NaFeGe2O6 in C2/c, (001) surface, 7.9 Å film
functional: DFT-PBEsol
remark: not the ground state
total magnetic moment per atom: 0.47 μB per atom

CrPd3Cu3 intermetallic, (0001) slab, thickness ≈ 11 Å, indices referred to the ordered cell
functional: DFT-HSE06
remark: not the ground state; doubtful: the cells may be in different spin or electronic states, so their differences needn't come from the stated change
workfunction: 4.75 eV

scheelite-type sodium rhenate(VII), (001) slab, thickness t = 11.5 Å
functional: DFT-PBEsol
electron affinity: 4.56 eV

La2Pd4InAl in P-3m1
functional: DFT-PBEsol
remark: without LO-TO splitting
highest phonon wavenumber at q = 0 (without LO–TO splitting): 244 cm^-1

NbW2AlN4 (niobium tungsten aluminum nitride) in #156, (11-20) slab, thickness t = 6.0 Å
functional: DFT-r2SCAN
nearest-neighbor distance averaged over all atoms: 1.928 angstrom
separation of the film's two opposite outermost atomic planes: 5.255 angstrom
shortest nearest-neighbor distance: 1.811 angstrom

WMo2CrN4 (tungsten molybdenum chromium nitride) in #187, V_Mo^0 defect, vs. pure elements, 32 atoms/cell
functional: PET-OMat-S (machine-learned potential)
defect formation enthalpy ΔH_f: 0.52 eV

NaGaAs (sodium gallium arsenide) in #12, (001) slab, thickness t = 14.2 Å
functional: LAK
electron affinity: 2.23 eV

CuAl7 intermetallic in #8, Ge_Al defect (next to 8 Al and 4 Cu), 1/42 substitution
functional: DFT (LDA)
remark: doubtful: it includes the strain energy of another functional's geometry
substitution energy: 0.44 eV